| Crystal | Space group | Case | Method | Remark | Result |
|---|---|---|---|---|---|
| O_i in a-In-Zn-O (In:Zn = 1:3) | - | site where the defect resides as a peroxide in charge state 0, first O coordinated by Zn (1.98, 2.00 Å), second O by Zn (1.99 Å) and In (2.14 Å), Fermi level at the conduction band minimum, relative to ½O2 | DD-PBE0 | a learned potential made the glass; not checked against measurements, and a related check on crystals missed; one site in one model | E_form, charge state 0 0.80 eV |
| Re | P6_3/mmc | freestanding 2.95 nm thick membrane with (10-11) surface orientation, made, conduction along [11-2-3] at 300 K, 28 layers of atoms, each face ending in Re and cut 0.35 Å above the layer beneath | PBEsol + non-self-consistent spin-orbit coupling on rescaled r2SCAN geometries | not checked against measurements | conductance per unit width in the ballistic limit (Fermi energy shifted by -0.2 eV) 25.2 G₀/nm; conductance per unit width in the ballistic limit (Fermi energy shifted by -0.1 eV) 21.1 G₀/nm; conductance per unit width in the ballistic limit (Fermi energy shifted by +0.1 eV) 17.1 G₀/nm; conductance per unit width in the ballistic limit (Fermi energy shifted by +0.2 eV) 18.4 G₀/nm |
| OH-terminated amorphous HfO2 (6.7 OH nm⁻²) | - | Cl atom (bonded to In; accepting an H bond from O; one of 2 alike) of intact adsorbed InCl3, areal coverage of 0.84 per square nanometer | HSE06 ΔSCF on r2SCAN+rVV10 geometries | its lab check passed, but had no case like this; one small patch, and a learned potential made the glass | Cl 2p3/2 binding energy (referenced to the vacuum level of the adsorbate-free surface, calibrated to one measured line) 203.20 eV |
| rutile TiO2, clean (110) surface | - | ordered monolayer of the carboxylic acid C13H23F3O2 (R-COOH → RCOO* + H*, R = 12,12,12-trifluorododecyl, H* on a surface anion), grafting density 3.49 molecules/nm², 2 per simulation cell | BEEF-vdW on rev-vdW-DF2 geometries | this kind of calculation missed its lab check; sensitive to the slab's thickness; such changes were mostly too negative | work function shift relative to the uncoated surface, from the vacuum potential step in the absence of band bending -0.52 eV |
| ZrN | Fm-3m | Fe on Zr's site | PBEsol on r2SCAN geometries | not checked against measurements | Fe impurity formation energy, referenced to bulk Fe and bulk Zr 4.14 eV |
| antipolar orthorhombic (Pbca) HfO2 with Sr on 6.25% of the cation sites and Nb on 12.5% of the cation sites | - | stress-free, one quasi-random Hf26Nb4Sr2O64 cell | r2SCAN+rVV10 | - | V per cation 33.24 Å^3 |
| AlN(0001) partially F-terminated, 3 F to every 4 top-layer Al | - | recoil ejection of AlF from the surface, E_kick = 13.7 eV away from the surface along its normal, on AlF as a whole incl. bridging ligands, single run, 3 Al-N and 1 F-Al anchoring bonds, Al 1.81 Å below the topmost atom, 1.00 nm² cell, 0 K, fragment tracked as kicked atoms with attached ligands, dissociated ones removed | r2SCAN molecular dynamics | - | M_frag (atomic spheres) at 7.24 fs 0.00 Bohr magnetons; M_frag (atomic spheres) at 15.16 fs 0.00 Bohr magnetons; M_frag (atomic spheres) at 24.25 fs 0.00 Bohr magnetons; M_frag (atomic spheres) at 36.52 fs 0.00 Bohr magnetons; M_frag (atomic spheres) at 54.69 fs 0.00 Bohr magnetons; M_frag (atomic spheres) at 77.36 fs 0.30 Bohr magnetons |
| thermal ALD, film: NiSi2, starting surface: NiSi2(111), Si-terminated, pulse sequence: NiCl2, SiHCl3, H2 | - | doses: 10 Pa for 2 s then 100 Pa for 10 s then 100 Pa for 10 s, with 5 s purges | a mean-field microkinetic model on r2SCAN+rVV10//rev-vdW-DF2 (worse than guessing on published processes) | this model missed its lab check; growth may be false or begin too cold, as the functionals may put it too far downhill; growth from the precursor alone may be false; some by-products' volatility is assumed; saturation is unsure, as dense layers rebuild the surface; self-limited growth, off the film's composition; not yet steady | net Ni growth per cycle at 200 °C 0.30 atoms/nm²; net Si growth per cycle at 200 °C 0.11 atoms/nm² |
| WC | P-6m2 | WC-type structure, under a constant hydrostatic tension of 2 GPa, in tension along [0001], other stresses relaxed, stress and strain counted from the hydrostatic state | r²SCAN | past the first instability in r2SCAN | enthalpy per atom at 27.5% tensile strain relative to zero strain 1316.5 meV/atom; enthalpy per atom at 30% tensile strain relative to zero strain 1481.8 meV/atom; enthalpy per atom at 32.5% tensile strain relative to zero strain 1644.4 meV/atom; enthalpy per atom at 35% tensile strain relative to zero strain 1801.9 meV/atom |
| atomic N on C6H6-precovered Mo(110) (1.7 C6H6/nm²) | - | lateral cell area: 1.75 nm² | rev-vdW-DF2 | this method missed its lab check on clean surfaces; the clean surface's cell may differ in width | change in adsorbate binding energy from the clean surface (positive = weakened, negative = strengthened) -0.08 eV |
| hydroxylated α-Al2O3(0001) surface (15.3 bridging OH nm⁻²) | - | reaction O-H* + Ga2Cl6 → O-Ga2Cl5* + HCl (first ligand exchange), lateral cell area of 1.37 nm² | r2SCAN+rVV10 | - | zero-point correction to E_a from the adsorbed state -0.16 eV; ZPE correction to the transition state energy, referenced to the separated reactants -0.14 eV |
| InGaZnO4 (R3m) with Si on 4% of the Zn sites (4.9×10²⁰ cm⁻³) | - | crystal with Ga and Zn in separate layers, periodic array of neutral dopants, at the undoped r2SCAN lattice, site symmetry m, no spin-orbit coupling | r²SCAN | not checked against measurements | no. of mobile electrons per dopant atom 2 |
| Ge(110), each top Ge atom capped by one H, after adsorption of 2.2 HCl nm⁻² | - | A = 1.36 nm² per surface cell | r2SCAN+rVV10 | a rebuilt layer, which a real surface needn't reach; from a provisional projection | mean ICOHP before the modification step for the back bonds to germanium that remain intact, at a lifted surface germanium atom bonded to 1 of the added hydrogen atoms -5.32 eV; post-modification mean ICOHP of intact back-bonds to Ge, for lifted surface Ge bonded to 1 added H -5.40 eV |
| freestanding (101)-oriented tetragonal Hf0.5Zr0.5O2 (P42/nmc) thin film with a thickness of 6 cation layers | - | orientation indexed in a 3.6 × 3.6 × 5.2 Å cell, Hf/Zr plane-by-plane ordering, bare, Ba_Hf (1) with V_O (1) per 45 Å² cell, dopants in the middle of the film | one-shot HSE06 on r2SCAN+rVV10 orbitals and geometries | not checked against measurements; includes the doped film's leaving its phase | solution energy per Ba, taking up rock-salt BaO and giving off monoclinic HfO2 -0.226 eV per Ba |
| zinc-blende SiGe | - | P incorporated on the Ge sublattice adjacent to Ga incorporated on the Si sublattice (P_Ge–Ga_Si), an ordered alloy, charge 0, atom: P with 3 Si at 2.33 Å and 1 Ga at 2.44 Å, part of the defect | HSE06 ΔSCF on r2SCAN geometries | such values missed their lab check, which had only other elements; one k-point can split like atoms by about 0.3 eV | P 2p core-level binding energy shift relative to substitutional P on the Ge site in charge state +1 -0.69 eV |
| a-InGaZnO (In:Ga:Zn = 2:1:3) | - | O atom (bonded to 1 In, 1 Ga and 2 Zn; 2.76 Å from the defect) at an O vacancy holding one H (charge +1; as H on metal; the missing O was bonded to 2 In, 1 Ga and 1 Zn; nearest metals Ga at 1.7 Å, In at 2.2 Å, In at 2.5 Å, Zn at 2.5 Å and Ga at 3.2 Å) | LAK on r2SCAN geometries | such values missed their lab check; a learned potential made the glass | ¹⁷O quadrupolar coupling constant C_Q 2.42 MHz |